Calculated properties

ordered PbS0.2Te0.4Se0.4 (space group Imm2), +1.5% strain applied along the [010] axis; DFT (PBEsol); ΔE vs. the undeformed cell: 2.434 meV per atom; uniaxial stress (tension positive): 1.722 GPa
germanium disulphide (GeS2) (space group I-42d), biaxial ε_∥ = +1%, (100) plane; MACE-MPA-0 (machine-learned potential); ΔE vs. the undeformed cell: 0.901 meV per atom; average of the two in-plane principal stresses (tension taken as positive): 0.564 GPa
N2TiV (space group R-3m), +2.4% strain applied along the [11-20] axis; GFN1-xTB (tight binding); ΔE vs. the undeformed cell: 3.644 meV per atom; uniaxial stress (tension positive): 5.482 GPa
MoPt2 (space group Immm), +1% biaxial strain in the (010) plane; SevenNet-l3i5 (machine-learned potential); ΔE vs. the undeformed cell: 2.067 meV per atom; average of the two in-plane principal stresses (tension taken as positive): 2.085 GPa
CrRh3 (space group Pm-3m), +3.6% uniaxial strain along [111], other dimensions held; SevenNet-0 (machine-learned potential); ΔE vs. the undeformed cell: 19.25 meV per atom; uniaxial stress (tension positive): 11.68 GPa
indium(II) sulfide (InS) (space group Pnnm), +1.5% [010]/[001] shear strain; MACE-MPA-0 (machine-learned potential); ΔE vs. the undeformed cell: 0.291 meV per atom; shear stress: 0.250 GPa
CoGeNiSi (space group Pm), biaxial ε_∥ = -0.5%, (001) plane; MACE-MPA-0 (machine-learned potential); ΔE vs. the undeformed cell: 0.488 meV per atom; average of the two in-plane principal stresses (tension taken as positive): -1.237 GPa
AuPdV (space group Pmmm), -1% strain applied along the [001] axis; PET-OMat-S (machine-learned potential); ΔE vs. the undeformed cell: 0.871 meV per atom; uniaxial stress (tension positive): -1.854 GPa
h-boron nitride (space group P63/mmc), +0.5% strain applied along the [1-100] axis; rev-vdW-DF2; ΔE vs. the undeformed cell: 0.545 meV per atom; uniaxial stress (tension positive): 4.144 GPa
AuIn (space group Pnma), +3.6% uniaxial strain along [100]; MACE-MPA-0 (machine-learned potential); ΔE vs. the undeformed cell: 1.539 meV per atom; uniaxial stress (tension positive): 0.637 GPa
Al3Ni3Ru2Si2 (space group Amm2), (001) biaxial strain, ε_∥ = +3%, ε_⊥ = 0; PET-MAD-S 1.6 (machine-learned potential); ΔE vs. the undeformed cell: 26.82 meV per atom; average of the two in-plane principal stresses (tension taken as positive): 11.07 GPa
LuHI2 (space group P63/mmc), +1.6% uniaxial strain along [11-20]; r2SCAN+D3(BJ); ΔE vs. the undeformed cell: 1.469 meV per atom; uniaxial stress (tension positive): 1.246 GPa